Computed values

Formula	Space group	Case	Functional	Work function φ [eV]
Al3IrHf2	P63/mmc, hexagonal	(10-10) surface	r²SCAN	3.81
Pt2SrSi	R-3m, rhombohedral	(10-14) surface	r²SCAN	3.86
Ni2CoFe4	R-3m, rhombohedral	(21-37) surface	r²SCAN	4.24
InCu2Sc2	P4/mbm, tetragonal	(201) surface	r²SCAN	3.73
Bi2Rh3S2	R-3m, rhombohedral	(0001) surface	r²SCAN	4.56
Pb2InLi	P4/mmm, tetragonal	(221) surface	r²SCAN	3.80
MnMgB4	Pbam, orthorhombic	(041) surface	r²SCAN	4.54
Zn10Pd9	Immm, orthorhombic	(110) surface	r²SCAN	4.72